7-cation-layer free-standing (11-20) slab of hexagonal wurtzite AlN (P63mc), clean surface; one-shot HSE06 on r2SCAN+rVV10 orbitals and geometries (remark: this method missed its lab check; the k-mesh can miss a band edge); ionisation potential from the bulk valence band maximum averaged over the two faces: 6.83 eV
a-In–Ga–Zn–O with cation ratio In:Ga:Zn = 1:1:2, In atom (bonded to 5 O; 2.34 Å from the defect) at an O vacancy (charge +2; the missing O was bonded to 1 In, 1 Ga and 2 Zn; nearest metals Zn at 1.8 Å, In at 2.3 Å, Zn at 2.5 Å, Zn at 3.0 Å and Ga at 3.1 Å); HSE06 on r2SCAN geometries (remark: such values missed their lab check, which had only other elements; a learned potential made the glass; includes a lasting rearrangement of the glass); QCC C_Q for In-115: 419 MHz
single water molecule incorporated molecularly or as two hydroxyl groups in melt-quenched amorphous InGaZnO4 (3 K/ps), Fermi level at the conduction band minimum, against water vapour; r²SCAN (remark: a learned potential made the glass; not checked against measurements, and a related check on crystals missed; without dispersion); standard deviation over sites beside voids of the formation energy (charge 0, as two hydroxyls): 0.28 eV; standard deviation over sites beside voids of the formation energy (charge 0, as a whole molecule): 0.21 eV
Al [Fm-3m], decohesion at a (111) layer of tellurium atoms substituting for aluminum, Te coverage 3.63 atoms nm⁻² or 1 per 4 primitive 1×1 cells, no net cell charge, cleavage through a 2.30 Å interlayer gap; r²SCAN (remark: not checked against measurements; the guests' form in the crystal is probably only metastable); change in unrelaxed cleavage energy per Te atom with respect to the pristine crystal: -1.09 eV; ideal cleavage strength (rigid separation): 8.20 GPa; relative change in maximum cleavage stress compared with the pristine crystal: -39.8 %